Computed values

DFT-HSE06 predicts that F on O's site next to Mg on Al's site in alpha-Al2O3 [R-3c] (charge -1, spin 1/2, about C1 symmetry, nucleus: F with 1 Al at 1.73 Å and 1 Mg at 1.94 Å, part of the defect, 2.62 Å from the atom with the most spin) (remark: this charge is never the stable one; in a test radical the isotropic part was over 25% off the all-electron value) has a smallest-magnitude principal value of the ¹⁹F hyperfine tensor of 1578 MHz, an intermediate-magnitude principal value of the ¹⁹F hyperfine tensor of 1587 MHz, a largest-magnitude principal value of the ¹⁹F hyperfine tensor of 2003 MHz and a core-polarisation correction to a_iso(¹⁹F) of -59.8 MHz. DFT-HSE06 gives F on O's site next to N on O's site in ZrSiO4 [I41/amd] (charge -1, spin 1/2, about Cs symmetry, nucleus: F with 1 Si at 1.67 Å and 2 Zr at 2.26 to 2.57 Å, part of the defect, 2.26 Å from the atom with the most spin) (remark: this charge is never the stable one; in a test radical the isotropic part was over 25% off the all-electron value) a smallest-magnitude principal value of the ¹⁹F hyperfine tensor of 20.7 MHz, an intermediate-magnitude principal value of the ¹⁹F hyperfine tensor of -26.0 MHz, a largest-magnitude principal value of the ¹⁹F hyperfine tensor of -29.9 MHz and a core-polarisation correction to a_iso(¹⁹F) of -8.22 MHz. DFT-HSE06 predicts that the Y-F pair (Y_Hf–F_O) in hafnon (hafnium orthosilicate) (charge -1, spin 1/2, about Cs symmetry, nucleus: F with 1 Si at 1.95 Å, 1 Hf at 2.34 Å and 1 Y at 2.34 Å, part of the defect, 1.95 Å from the atom with the most spin) (remark: this charge is never the stable one; in a test radical the isotropic part was over 25% off the all-electron value) has a smallest-magnitude principal value of the ¹⁹F hyperfine tensor of -1.05 MHz, an intermediate-magnitude principal value of the ¹⁹F hyperfine tensor of -5.31 MHz, a largest-magnitude principal value of the ¹⁹F hyperfine tensor of -6.07 MHz and a core-polarisation correction to a_iso(¹⁹F) of 0.40 MHz. DFT-HSE06 predicts that the Mg-F pair (Mg_Zr–F_O) in m-zirconium oxide (charge 0, spin 1/2, on the O site with 3 Zr at a mean 2.09 Å, about C1 symmetry, nucleus: F with 1 Mg at 2.06 Å and 2 Zr at 2.16 to 2.26 Å, part of the defect, 2.74 Å from the atom with the most spin) (remark: this charge is never the stable one; in a test radical the isotropic part was over 25% off the all-electron value) has a smallest-magnitude principal value of the ¹⁹F hyperfine tensor of -2.23 MHz, an intermediate-magnitude principal value of the ¹⁹F hyperfine tensor of -2.68 MHz, a largest-magnitude principal value of the ¹⁹F hyperfine tensor of 17.3 MHz and a core-polarisation correction to a_iso(¹⁹F) of -2.51 MHz. DFT-HSE06 gives the In-F pair (In_Ga–F_N) in wurtzite gallium(III) nitride [P6_3mc] (charge +1, spin 1/2, about Cs symmetry, nucleus: F with 3 Ga at 2.06 to 2.10 Å, part of the defect, 2.56 Å from the atom with the most spin) (remark: this charge is never the stable one; in a test radical the isotropic part was over 25% off the all-electron value) a smallest-magnitude principal value of the ¹⁹F hyperfine tensor of 1475 MHz, an intermediate-magnitude principal value of the ¹⁹F hyperfine tensor of 1478 MHz, a largest-magnitude principal value of the ¹⁹F hyperfine tensor of 1806 MHz and a core-polarisation correction to a_iso(¹⁹F) of -38.1 MHz.